otherwise clean InN(10-10), reaction Al(CH3)2* + H* → AlCH3* + CH4(g) (elimination from an adsorbed fragment; the group's CH3 leaves with the other site's H) at two bonded surface atoms (In-H and N-Al(CH3)2), 1.61 nm² cell; r2SCAN+rVV10 (remark: the surface rearranged as it relaxed); TS distance between the C and H atoms that become bonded 1.51 angstrom; TS bond length of the Al–C bond that is cleaved 2.14 angstrom; TS bond length of the In–H bond that is cleaved 1.96 angstrom; lower bound on the TS imaginary frequency 1188 cm-1
otherwise clean InP(110), reaction C2H5* + H* → C2H6(g) (recombinative desorption) at two top atoms that face each other across a trough (In-C2H5 and P-H), 1.47 nm² cell; r2SCAN+rVV10; TS distance between the C and H atoms that become bonded 1.55 angstrom; TS bond length of the In–C bond that is cleaved 2.41 angstrom; TS bond length of the P–H bond that is cleaved 1.66 angstrom; lower bound on the TS imaginary frequency 1179 cm-1